Relaxed structures from a DFT study of MoO2Br adsorbed on Mo(110) precovered with 10.7 O per nm²

They can include metastable forms and reference structures, such as a clean host or a free molecule. Learned potentials proposed many of the starting structures, and made any amorphous part.

A slab (BrMo65O14), relaxed in rev-vdW-DF2 with the first 32 atoms held:
80
Lattice="10.9074 0 0 -3.6358 10.2836 0 0 0 22.5" pbc="T T F"
Mo 0 0 6
Mo 2.727 0 6
Mo 5.454 0 6
Mo 8.181 0 6
Mo -0.909 2.571 6
Mo 1.818 2.571 6
Mo 4.545 2.571 6
Mo 7.272 2.571 6
Mo -1.818 5.142 6
Mo 0.909 5.142 6
Mo 3.636 5.142 6
Mo 6.363 5.142 6
Mo -2.727 7.713 6
Mo 0 7.713 6
Mo 2.727 7.713 6
Mo 5.454 7.713 6
Mo 0.909 1.285 8.226
Mo 3.636 1.285 8.226
Mo 6.363 1.285 8.226
Mo 9.089 1.285 8.226
Mo 0 3.856 8.226
Mo 2.727 3.856 8.226
Mo 5.454 3.856 8.226
Mo 8.181 3.856 8.226
Mo -0.909 6.427 8.226
Mo 1.818 6.427 8.226
Mo 4.545 6.427 8.226
Mo 7.272 6.427 8.226
Mo -1.818 8.998 8.226
Mo 0.909 8.998 8.226
Mo 3.636 8.998 8.226
Mo 6.363 8.998 8.226
Mo -0.894 2.555 10.448
Mo 0.945 5.152 10.433
Mo 4.559 10.256 10.431
Mo 1.84 2.563 10.461
Mo 4.571 2.553 10.466
Mo 7.309 2.551 10.471
Mo -1.792 5.119 10.48
Mo 3.682 5.109 10.504
Mo 6.404 5.103 10.498
Mo -2.7 7.693 10.465
Mo 0.02 7.719 10.467
Mo 2.756 7.691 10.472
Mo 5.483 7.687 10.488
Mo -3.628 10.269 10.47
Mo -0.899 10.275 10.473
Mo 1.835 10.275 10.48
Mo 6.413 1.169 12.635
Mo 0.15 3.883 12.605
Mo 0.976 1.246 12.705
Mo 3.694 1.227 12.724
Mo 9.077 1.165 12.669
Mo 2.857 3.778 12.735
Mo 7.39 6.345 12.724
Mo -0.792 6.41 12.698
Mo 1.938 6.363 12.71
Mo 0.983 8.914 12.719
Mo 3.697 8.869 12.697
Mo 6.425 8.864 12.68
Mo -1.772 8.974 12.734
Mo 5.616 3.737 12.758
Mo 8.362 3.738 12.822
Mo 4.662 6.318 12.75
O 2.279 0.318 13.906
O 5.029 0.297 13.871
O 7.698 0.259 13.855
O 4.19 2.86 13.914
O 3.248 5.417 13.907
O 6.005 5.364 13.915
O 8.746 5.448 13.88
O 0.494 5.455 13.885
O -0.44 8.028 13.898
O 2.291 7.982 13.912
O 5.025 7.969 13.893
O 7.732 8.025 13.901
O 1.258 2.9 14.066
O 10.444 0.667 14.186
Mo -0.709 2.557 14.594
Br 7.982 3.023 15.557

A slab (Mo64O12), relaxed in rev-vdW-DF2 with the first 32 atoms held:
76
Lattice="10.9074 0 0 -3.6358 10.2836 0 0 0 22.5" pbc="T T F"
Mo 0 0 6
Mo 2.727 0 6
Mo 5.454 0 6
Mo 8.181 0 6
Mo -0.909 2.571 6
Mo 1.818 2.571 6
Mo 4.545 2.571 6
Mo 7.272 2.571 6
Mo -1.818 5.142 6
Mo 0.909 5.142 6
Mo 3.636 5.142 6
Mo 6.363 5.142 6
Mo -2.727 7.713 6
Mo 0 7.713 6
Mo 2.727 7.713 6
Mo 5.454 7.713 6
Mo 0.909 1.285 8.226
Mo 3.636 1.285 8.226
Mo 6.363 1.285 8.226
Mo 9.089 1.285 8.226
Mo 0 3.856 8.226
Mo 2.727 3.856 8.226
Mo 5.454 3.856 8.226
Mo 8.181 3.856 8.226
Mo -0.909 6.427 8.226
Mo 1.818 6.427 8.226
Mo 4.545 6.427 8.226
Mo 7.272 6.427 8.226
Mo -1.818 8.998 8.226
Mo 0.909 8.998 8.226
Mo 3.636 8.998 8.226
Mo 6.363 8.998 8.226
Mo 7.308 2.543 10.445
Mo -0.883 2.556 10.411
Mo 1.832 2.545 10.456
Mo 4.569 2.549 10.464
Mo -1.795 5.111 10.489
Mo 0.92 5.122 10.473
Mo 3.657 5.119 10.489
Mo 6.4 5.107 10.481
Mo -2.699 7.695 10.476
Mo 0.009 7.708 10.489
Mo 2.74 7.701 10.483
Mo 5.474 7.701 10.483
Mo -3.611 10.274 10.469
Mo -0.882 10.264 10.46
Mo 1.833 10.277 10.49
Mo 4.573 10.277 10.464
Mo 0.889 1.289 12.583
Mo 8.348 3.756 12.646
Mo 2.847 3.859 12.65
Mo 6.41 1.186 12.659
Mo 9.113 1.235 12.668
Mo 3.634 1.295 12.741
Mo 5.647 3.733 12.723
Mo 0.175 3.831 12.664
Mo 4.676 6.339 12.727
Mo 7.393 6.35 12.732
Mo -0.775 6.416 12.732
Mo 1.932 6.413 12.737
Mo 3.677 8.896 12.725
Mo 6.383 8.864 12.656
Mo 0.95 8.951 12.739
Mo -1.83 8.989 12.754
O 8.736 5.311 13.844
O 7.789 0.319 13.86
O 2.143 0.418 13.862
O 4.999 0.362 13.873
O 4.16 2.934 13.861
O 0.538 5.387 13.888
O 3.247 5.435 13.885
O 6.014 5.366 13.889
O 2.269 8.024 13.942
O 5.009 7.988 13.9
O 7.69 8.019 13.903
O -0.487 8.05 13.919
